Computed values

| Compound | Space group | System | Functional | Remark | Result |
|---|---|---|---|---|---|
| orthorhombic Mg3TiO2(BO3)2 | Pmc21, no. 26 | negative charge carriers (e⁻) | HSE06 + spin-orbit coupling | - | Seebeck coefficient α for a doping density of 1e+18/cm³ at 600 K -743 μV K⁻¹; Seebeck coefficient α for a doping density of 1e+19/cm³ at 600 K -545 μV K⁻¹; Seebeck coefficient α for a doping density of 1e+20/cm³ at 600 K -346 μV K⁻¹; Seebeck coefficient α for a doping density of 1e+21/cm³ at 600 K -144 μV K⁻¹ |
| rhombohedral SrAl2Sb2 | R-3m, no. 166 | negative charge carriers (e⁻) | r2SCAN + spin-orbit coupling | The undoped crystal's own electrons and holes change the coefficient by 10 μV/K or more up to 10¹⁹ per cm³ at 300 K, up to 10¹⁹ at 600 K and up to 10²⁰ at 900 K, and the second set's often at heavier doping and lower temperature too. Those values hang on the gap, and on giving electrons and holes the same relaxation time. r2SCAN usually makes a gap too narrow. HSE06 gives these bands a gap of 0.29 eV | Seebeck coefficient α for a doping density of 1e+18/cm³ at room temperature -150 μV K⁻¹; Seebeck coefficient α for a doping density of 1e+19/cm³ at room temperature -294 μV K⁻¹; Seebeck coefficient α for a doping density of 1e+20/cm³ at room temperature -130 μV K⁻¹; Seebeck coefficient α for a doping density of 1e+21/cm³ at room temperature -30 μV K⁻¹ |
| orthorhombic Sr2MnAs2 | Ibam, no. 72 | at a temperature of 300 K | r2SCAN+rVV10 | - | upper cut-off frequency enclosing 50% of the integrated spectral thermal conductivity κ(ω) 48 cm^-1; upper cut-off frequency enclosing 90% of the integrated spectral thermal conductivity κ(ω) 118 cm^-1 |
| monazite-type BiPO4 | P21/c | at 300 K | r2SCAN | - | κ_lat (a axis) 1.7 W/(m K); lattice thermal conductivity along [010] 1.4 W/(m K); c-axis lattice thermal conductivity 1.6 W/(m K) |